Within PBEsol, Mo3W2Ta3 [Immm, #71] is found to have a bulk modulus of 266 GPa.

A neutral vacancy on the Cu sublattice (V_Cu) in CuPt3Ca3 [Cmcm, #63] (42-atom simulation cell) was studied in GAM, where its DOS within ~0.4 eV of EF equals 0.404 states/eV per atom.

Na substituting for Sn in α-PbO2-type SnO2 [Pbcn] (1 in 8) was studied in r²SCAN, where its total magnetization of the cell equals 3 μ_B and its largest local magnetic moment (spin contribution) equals 0.694 μ_B.

Ba2Nb5O9 [P4/mmm] was studied in LDA, where its DOS within ~0.4 eV of EF equals 0.218 states/eV per atom.

A neutral O interstitial in MnAu2Al [P63/mmc] (32-atom cell) was studied in r²SCAN (remark: doubtful), where its total magnetization of the cell equals 34.37 μ_B.

ZnAgYLa(110) [P4mm, #99] (10.2 Å thick layer) was studied in r²SCAN, where its DOS within ~0.2 eV of EF equals 0.914 states/eV per atom.

Within r²SCAN, CoRu3V4(110) [P4/mmm, #123] (10.5 Å thick layer) (remark: doubtful) is found to have a surface energy γ of 2.60 J m⁻².

Mn incorporated on the Sn sublattice (Mn_Sn) in A15 SnMo3 [Pm-3n, #223] (substituted fraction x = 1/8) was studied in r²SCAN, where its DOS within ~0.4 eV of EF equals 0.544 states/eV per atom, its spin polarization P close to the Fermi level equals -1.22 %, its total magnetization of the cell equals 3.469 μ_B and its largest local magnetic moment (spin contribution) equals 3.548 μ_B.

Within HSE06, Sn7GaSi6Ge10 [P1, #1] (mid pair) (remark: doubtful: it includes the strain energy of another functional's geometry) is found to have a pair interaction energy E_int (negative values indicate attraction) of 0.140 eV.

Co3La3Sb(0001) [P63/m, #176] (8.5 Å thick layer) was studied in PBEsol, where its DOS within ~0.2 eV of EF equals 0.820 states/eV per atom and its largest local magnetic moment (spin contribution) equals 0.000 μ_B.

Within optB88-vdW, the neutral Sb self-interstitial (Sb_i) in CdKSbCl6 [P312, #149] (27-site supercell, all Δμ = 0 relative to the elemental phases) (remark: doubtful: it includes the strain energy of another functional's geometry) is found to have a ΔEf of 1.81 eV.

Within HSE06, ordered Ba0.5Sr0.5MnF6 [R-3m, #166] (remark: doubtful) is found to have an average electron effective mass of 2.19 m_e.